The (001) surface of Ge (germanium) (space group No. 96) (5.4 Å film, hydrogen-capped) was studied in DFT-PBE, where its electron affinity equals 3.44 eV.

A nanosheet of Si₂Ge₂H (with F for the outermost H) was studied in DFT (r2SCAN), where its electron affinity equals 6.65 eV.

Within revPBE, a (112̄0)-oriented ordered Cs₀.₅Rb₀.₅I surface (space group No. 166) (10.8 Å film) is found to have an electron affinity of 0.93 eV.

Within DFT-PBE, a (100)-oriented Bi₂OSe₂ surface (space group No. 129) (4.0 Å film) is found to have an electron affinity of 4.54 eV.